Calculated properties

| Crystal | Symmetry | System | Theory | Remark | Result |
|---|---|---|---|---|---|
| Ni3Si4 | C2/m, monoclinic | (001)-oriented surface, 17.9 Å film | r2SCAN meta-GGA | - | N(E) within ~0.2 eV of EF 0.288 states/eV per atom |
| Sr2Au5Al5 | Pmmm, orthorhombic | - | r2SCAN meta-GGA | - | a-axis length 4.343 Å; lattice parameter b 5.561 Å; c 9.957 Å |
| In3GaPAs3 | P3m1 | (11-20) surface, 4.2 Å film | PET-OMAD-S (machine-learned potential) | - | E_surf 0.5 J m-2 |
| Cs4CrTe4 | I-42m | (110) surface, 10.6 Å film | BEEF-vdW | - | maximum site-projected spin moment 2.394 Bohr magnetons |
| B5P2AsSb2 | C2, monoclinic | (100)-oriented surface, 3.8 Å film | HSE06 hybrid DFT | doubtful: it includes the strain energy of another functional's geometry | E_surf 1.7 J m-2 |
| magnesium selenate | I-4, tetragonal | (100)-oriented surface, 13.5 Å film | N12-SX | - | valence band maximum below the vacuum level 9.8 eV |
| anatase (titanium dioxide) | - | P_O, 1 in 20 | r²SCAN+rVV10 | - | net spin magnetisation per cell 1 Bohr magnetons; maximum site-projected spin moment 0.445 Bohr magnetons |
| Si4As3NO2 | P1 | - | DFT-LDA | - | ΔHf -1.0 eV per atom |
| LuH2Br | R-3m | sheet, 1 layer | r²SCAN+D3(BJ) | - | valence band maximum below the vacuum level 4.9 eV |
| Hf3ZrS5Se3 | P3m1, trigonal | S_Se[0] (site 2 of 3), 36-atom cell, from the pure elements | mBEEF | doubtful: it includes the strain energy of another functional's geometry | defect formation enthalpy ΔHf -0.5 eV |
| TiPt2Al | P4/mmm | (110) surface, 8.0 Å film | r2SCAN meta-GGA | - | mean distance to the closest neighbouring atom 2.629 Å; geometric slab thickness excluding atomic radii 6.487 Å; minimum distance between any two atoms 2.512 Å |
| Pd5CuIn4 | P4/mmm, tetragonal | (110)-oriented surface, 6.8 Å film | DFT (PBEsol) | - | electron work function 4.6 eV |
| Ba2UMnO6 | Fm-3m, cubic | - | SOGGA | - | V/N 15 Å3/atom |
| Ba2Na2SeSF2 | Imma, orthorhombic | - | r2SCAN meta-GGA | - | hole conductivity effective mass (directional harmonic mean) 1.157 m0; formation energy referenced to the P4/nmm phases of BaNaSeF and BaNaSF 3.409 meV atom⁻¹ |
| MgLaSn | P6_3/mmc, hexagonal | V_Mg[0], 36-atom cell | DFT-LDA | - | N(E) within ~0.4 eV of EF 0.507 states/eV per atom |
| SrCaCu4Al6 | P6/mmm, hexagonal | - | PET-OMAD-S (machine-learned potential) | - | Voigt–Reuss–Hill shear modulus 51.48 GPa; E_Hill 126.7 GPa; stiffness matrix element C11 132.7 GPa; stiffness matrix element C12 37.95 GPa; stiffness matrix element C13 51.56 GPa; stiffness matrix element C33 165.2 GPa |
| Ca2Pt3PdAl4 | P-4m2, tetragonal | - | WC | - | N(E) within ~0.4 eV of EF 0.487 states/eV per atom |
| W4Mn5Cr3Ge2Si2 | Fmm2, orthorhombic | - | MACE-MPA-0 (machine-learned potential) | - | V/N 13 Å3/atom |
| HfSnPtSe6 | R3, rhombohedral | 2D slab, 1 layer | optB88-vdW | doubtful: it includes the strain energy of another functional's geometry | ΔHf -0.5 eV per atom |
| In3Ga2Al3As8 | P222 | Cd substituting for In (site 2 of 3), 1 in 6 | r2SCAN meta-GGA | - | substitutional energy 0.9 eV |
| Y3Ru4Sb | C2/m | - | MS-B86bl | - | theoretical band gap 0.0 eV |
| MoWPt4Ni3 | Cm, monoclinic | - | PBEsol+DMFT | - | theoretical band gap 0.0 eV |
| TiWN | I4_1md, tetragonal | (110)-oriented surface, 4.5 Å film | PBEsol+DMFT | - | max. long-lived d moment (PM state) 0.106 Bohr magnetons; largest instantaneous d-shell magnetic moment 1.506 Bohr magnetons; ratio of the quasiparticle effective mass to the band mass 1.069 |
| cotunnite-type manganese(II) fluoride | Pnma, orthorhombic | (001)-oriented surface, 3.4 Å film | HSE06 hybrid DFT | not the ground state | E_surf 0.0 J m-2 |